Simulation summary

monoclinic hafnia, pair made of a substitutional Ca impurity at the Hf site and H at an interstitial site (Ca_{Hf}–H_{i}), spin-polarized, total moment 1 μB at charge state -2 and 0 μB at charge state -3, not the lowest-energy structure but a metastable one at charge state -2; HSE06 + one-dimensional multiphonon theory (remark: one charge is never the lowest (negative U); the pair isn't bound at some charges; the host also self-traps holes; from an extrapolated curve; other routes probably dominate; depends on where the coupling is taken; such values missed their lab check badly, and real capture can be far faster); direct multiphonon hole capture cross-section at 300 K, charge state -3 9.5e-17 cm²; direct multiphonon hole capture cross-section at 150 K, charge state -3 4.3e-17 cm²; direct multiphonon hole capture cross-section at 450 K, charge state -3 3.1e-16 cm²; direct multiphonon rate coefficient for hole capture at T = 300 K into the defect with initial charge q = -3 6.3e-10 cm³/s; Ea(σp) near 300 K, q = -3 before capture 0.06 eV
monoclinic gallium(III) oxide, substitutional Os impurity at the Ga site (Os_{Ga}), Ga site with O coordination number 6 and average bond distance 2.00 Å, supercell moment 2 μB for charge +1, 1 μB for charge 0; HSE06 + one-dimensional multiphonon theory (remark: other routes probably dominate; such values missed their lab check badly, and real capture can be far faster); direct multiphonon-emission cross section for conduction-band electron capture at 300 K, q = +1 2e-18 cm²; direct multiphonon-emission cross section for conduction-band electron capture at 150 K, q = +1 4.2e-18 cm²; direct multiphonon-emission cross section for conduction-band electron capture at 450 K, q = +1 1.2e-18 cm²; nonradiative electron capture coefficient at 300 K, direct multiphonon emission, for a center initially in charge state +1 4.5e-11 cm³/s; activation energy of the electron capture cross-section near 300 K, charge state +1 -0.03 eV
zircon (ZrSiO4), vacancy on the Zr sublattice (V_{Zr}), total magnetic moment 0 μB for q = -2 and 1 μB for q = -3; HSE06 + one-dimensional multiphonon theory (remark: a lower electronic state was found; one charge is never the lowest (negative U); the carrier changes its orbital on the way; one vibration describes it poorly; near or past the s-wave limit, so it only shows fast capture; such values missed their lab check badly, and real capture can be far faster); direct multiphonon hole capture cross-section at 300 K, charge state -3 4.6e-13 cm²; direct multiphonon hole capture cross-section at 150 K, charge state -3 9.8e-13 cm²; direct multiphonon hole capture cross-section at 450 K, charge state -3 3.2e-13 cm²; direct multiphonon rate coefficient for hole capture at T = 300 K into the defect with initial charge q = -3 2.7e-06 cm³/s; Ea(σp) near 300 K, q = -3 before capture -0.03 eV
silicon (Si), pair made of substitutional C and Fe at an interstitial site (C_{Si}–Fe_{i}), spin-polarized, total moment 3 μB at charge state +1 and 2 μB at charge state 0, not the lowest-energy structure but a metastable one at charge state 0; r²SCAN + one-dimensional multiphonon theory with HSE06 coupling (remark: the pair isn't bound at some charges; from an extrapolated curve; other routes probably dominate; such values missed their lab check badly, and real capture can be far faster); direct multiphonon hole capture cross-section at 300 K, charge state 0 7e-21 cm²
cubic diamond (carbon), B-vacancy complex (B_{C}–V_{C}), total magnetic moment 0 μB for q = +1 and 1 μB for q = 0; HSE06 + one-dimensional multiphonon theory (remark: other routes probably dominate; such values missed their lab check badly, and real capture can be far faster); direct multiphonon hole capture cross-section at 300 K, charge state 0 1.4e-19 cm²; direct multiphonon hole capture cross-section at 150 K, charge state 0 1.6e-19 cm²; direct multiphonon hole capture cross-section at 450 K, charge state 0 1.9e-19 cm²; direct multiphonon rate coefficient for hole capture at T = 300 K into the defect with initial charge q = 0 2.1e-12 cm³/s; Ea(σp) near 300 K, q = 0 before capture 0.01 eV
monoclinic IGZO (InGaZnO4) in P2/m, No. 10, pair made of an O interstitial and an O interstitial (O_{i}–O_{i}), ordered-cation model, N↑ − N↓ equivalent to 1 μB at q = -1 and 0 μB at q = -2; HSE06 + one-dimensional multiphonon theory (remark: one charge is never the lowest (negative U); the pair isn't bound at some charges; from an extrapolated curve; other routes probably dominate; such values missed their lab check badly, and real capture can be far faster); direct multiphonon hole capture cross-section at 300 K, charge state -2 3.4e-16 cm²; direct multiphonon hole capture cross-section at 150 K, charge state -2 1.6e-16 cm²; direct multiphonon hole capture cross-section at 450 K, charge state -2 8.8e-16 cm²; direct multiphonon rate coefficient for hole capture at T = 300 K into the defect with initial charge q = -2 2.8e-09 cm³/s; Ea(σp) near 300 K, q = -2 before capture 0.05 eV
rutile SnO2 in P42/mnm, Sc on Sn's site, net spin 2 μB at charge +1 and 1 μB at charge 0; HSE06 + one-dimensional multiphonon theory (remark: the carrier changes its orbital on the way; from an extrapolated curve; such values missed their lab check badly, and real capture can be far faster); direct multiphonon hole capture cross-section at 300 K, charge state 0 5.6e-17 cm²; direct multiphonon hole capture cross-section at 150 K, charge state 0 4.1e-18 cm²; direct multiphonon hole capture cross-section at 450 K, charge state 0 1.9e-16 cm²; direct multiphonon rate coefficient for hole capture at T = 300 K into the defect with initial charge q = 0 5.5e-10 cm³/s; Ea(σp) near 300 K, q = 0 before capture 0.09 eV
4H-silicon carbide, pair made of a substitutional O impurity at the C site and a substitutional Sc impurity at the Si site (O_{C}–Sc_{Si}), at the h site of C and the k site of Si, spin moment 0 μB in charge state +1 and 1 μB in charge state 0; DD-r²SCAN + one-dimensional multiphonon theory with HSE06 coupling (remark: the carrier changes its orbital on the way; such values missed their lab check badly, and real capture can be far faster); direct multiphonon hole capture cross-section at 300 K, charge state 0 2.5e-22 cm²
monoclinic zirconium dioxide in P2_1/c, No. 14, substitutional Pd impurity at the Zr site (Pd_{Zr}), spin-polarized, total moment 2 μB at charge state +2 and 1 μB at charge state +1, not the lowest-energy structure but a metastable one at charge state +1; HSE06 + one-dimensional multiphonon theory (remark: the same atoms are lower as another defect; the host also self-traps holes; such values missed their lab check badly, and real capture can be far faster); direct multiphonon hole capture cross-section at 300 K, charge state +1 2.1e-18 cm²; direct multiphonon hole capture cross-section at 150 K, charge state +1 1.6e-19 cm²; direct multiphonon hole capture cross-section at 450 K, charge state +1 7e-18 cm²; direct multiphonon rate coefficient for hole capture at T = 300 K into the defect with initial charge q = +1 1.3e-11 cm³/s; Ea(σp) near 300 K, q = +1 before capture 0.09 eV
α-quartz silicon dioxide, pair made of a substitutional N impurity at the O site and H at an interstitial site (N_{O}–H_{i}), total magnetic moment 1 μB for q = +1 and 0 μB for q = 0; r²SCAN + one-dimensional multiphonon theory with HSE06 coupling (remark: from an extrapolated curve; such values missed their lab check badly, and real capture can be far faster); direct multiphonon hole capture cross-section at 300 K, charge state 0 4.1e-17 cm²
wurtzite ZnO in P63mc, Os on Zn's site, net spin 1 μB at charge +3 and 0 μB at charge +2; DD-r²SCAN + one-dimensional multiphonon theory with HSE06 coupling (remark: from an extrapolated curve; other routes probably dominate; depends on where the coupling is taken; such values missed their lab check badly, and real capture can be far faster); direct multiphonon-emission cross section for conduction-band electron capture at 300 K, q = +3 1.8e-18 cm²
rutile titania in P4_2/mnm, No. 136, substitutional Fe impurity at the Ti site (Fe_{Ti}), total magnetic moment 5 μB for q = -1 and 4 μB for q = -2; HISS + one-dimensional multiphonon theory with HSE06 coupling (remark: depends on the cell's size; from an extrapolated curve; such values missed their lab check badly, and real capture can be far faster); direct multiphonon-emission cross section for conduction-band electron capture at 300 K, q = -1 1e-15 cm²
cubic indium(III) oxide, pair made of a substitutional C impurity at the O site and H at an interstitial site (C_{O}–H_{i}), total magnetic moment 1 μB for q = 0 and 0 μB for q = -1; DD-r²SCAN + one-dimensional multiphonon theory with HSE06 coupling (remark: one charge is never the lowest (negative U); the carrier changes its orbital on the way; such values missed their lab check badly, and real capture can be far faster); direct multiphonon-emission cross section for conduction-band electron capture at 300 K, q = 0 1.2e-16 cm²
β-Si3N4 in P63/m, Ti on Si's site next to a vacancy of N, on the N site with 3 Si neighbours at a mean 1.73 Å, net spin 0 μB at charge +1 and 1 μB at charge 0; HSE06 + one-dimensional multiphonon theory (remark: depends on where the coupling is taken; such values missed their lab check badly, and real capture can be far faster); direct multiphonon hole capture cross-section at 300 K, charge state 0 2e-18 cm²; direct multiphonon hole capture cross-section at 150 K, charge state 0 1.6e-18 cm²; direct multiphonon hole capture cross-section at 450 K, charge state 0 3.5e-18 cm²; direct multiphonon rate coefficient for hole capture at T = 300 K into the defect with initial charge q = 0 2.3e-11 cm³/s; Ea(σp) near 300 K, q = 0 before capture 0.02 eV
aluminum nitride (AlN), antisite Al on the N sublattice (Al_{N}), total magnetic moment 2 μB for q = 0 and 1 μB for q = -1; r²SCAN + one-dimensional multiphonon theory with HSE06 coupling (remark: from an extrapolated curve; depends on where the coupling is taken; such values missed their lab check badly, and real capture can be far faster); direct multiphonon-emission cross section for conduction-band electron capture at 300 K, q = 0 1e-18 cm²
gallium(III) nitride (GaN), pair made of a substitutional P impurity at the N site and a vacancy on the N sublattice (P_{N}–V_{N}), total magnetic moment 1 μB for q = 0 and 0 μB for q = -1; HISS + one-dimensional multiphonon theory with HSE06 coupling (remark: depends on where the coupling is taken; such values missed their lab check badly, and real capture can be far faster); direct multiphonon-emission cross section for conduction-band electron capture at 300 K, q = 0 1.2e-15 cm²
ordered Hf0.5Zr0.5O2 in Pc, No. 7, pair made of a substitutional C impurity at the O site and H at an interstitial site (C_{O}–H_{i}), on the O sublattice with 2 Hf and 1 Zr neighbours, average bond length 2.11 Å, total magnetization 1 μB for q = 0 and 0 μB for q = -1, in a metastable structure at q = -1; r²SCAN + one-dimensional multiphonon theory with HSE06 coupling (remark: one charge is never the lowest (negative U); the host also self-traps holes; from an extrapolated curve; other routes probably dominate; depends on where the coupling is taken; such values missed their lab check badly, and real capture can be far faster); direct multiphonon hole capture cross-section at 300 K, charge state -1 1.3e-15 cm²
zinc-blende GaP in F-43m, Re on Ga's site, net spin 0 μB at charge 0 and 1 μB at charge -1; HISS + one-dimensional multiphonon theory with HSE06 coupling (remark: from an extrapolated curve; such values missed their lab check badly, and real capture can be far faster); direct multiphonon-emission cross section for conduction-band electron capture at 300 K, q = 0 1.2e-16 cm²
alpha-aluminum oxide in R-3c, No. 167, pair made of a substitutional Si impurity at the Al site and H at an interstitial site (Si_{Al}–H_{i}), total magnetic moment 0 μB for q = +2 and 1 μB for q = +1; HSE06 + one-dimensional multiphonon theory (remark: it has rearranged away from the named sites; one charge is never the lowest (negative U); the pair isn't bound at some charges; one vibration describes it poorly; from an extrapolated curve; other routes probably dominate; such values missed their lab check badly, and real capture can be far faster); direct multiphonon-emission cross section for conduction-band electron capture at 300 K, q = +2 3.9e-17 cm²; direct multiphonon-emission cross section for conduction-band electron capture at 150 K, q = +2 6.8e-17 cm²; direct multiphonon-emission cross section for conduction-band electron capture at 450 K, q = +2 4.6e-17 cm²; nonradiative electron capture coefficient at 300 K, direct multiphonon emission, for a center initially in charge state +2 7.3e-10 cm³/s; activation energy of the electron capture cross-section near 300 K, charge state +2 -0.01 eV
gallium(III) arsenide (GaAs), pair made of antisite Ga on the As sublattice and a vacancy on the As sublattice (Ga_{As}–V_{As}), spin-polarized, total moment 1 μB at charge state 0 and 0 μB at charge state -1, not the lowest-energy structure but a metastable one at charge state -1; r²SCAN + one-dimensional multiphonon theory with HSE06 coupling (remark: from an extrapolated curve; other routes probably dominate; such values missed their lab check badly, and real capture can be far faster); direct multiphonon hole capture cross-section at 300 K, charge state -1 6.1e-15 cm²
bixbyite yttria, substitutional Zn impurity at the Y site (Zn_{Y}), 6-fold O-coordinated Y site, mean distance 2.28 Å, total magnetic moment 3 μB for q = +2 and 2 μB for q = +1, metastable configuration for q = +2; DD-r²SCAN + one-dimensional multiphonon theory with HSE06 coupling (remark: the same atoms are lower as another defect; the carrier changes its orbital on the way; the host also self-traps holes; from an extrapolated curve; such values missed their lab check badly, and real capture can be far faster); direct multiphonon hole capture cross-section at 300 K, charge state +1 7.2e-19 cm²